Calculated properties

Compound	Symmetry	Case	Theory	Result
tetragonal In₂HgPt₃	No. 123	(001) biaxial strain, ε = +1.5%	PBEsol	electronic density of states near the Fermi level (within about 0.2 eV) 0.460 states/eV per atom; average in-plane stress (σxx + σyy)/2 (tensile > 0) 0.725 GPa
CaSbO3	R-3	-	rev-vdW-DF2	formation enthalpy -2.18 eV per atom
tetragonal TiZrBa₂O₆	No. 123	-	r²SCAN	photon energy at which the absorption coefficient reaches 10 μm⁻¹ 3.427 eV; R at 589 nm 17.01 %; index of refraction at 589 nm 2.404; extinction coefficient at 589 nm 0.000; index of refraction at 193 nm 2.350; extinction coefficient at 193 nm 1.004
monoclinic Pb₂Sn₂SeTe₃	No. 12	-	PET-MAD-S 1.6 (machine-learned potential)	lowest Γ-point phonon frequency excluding acoustic modes (imaginary reported as negative) -30.33 cm-1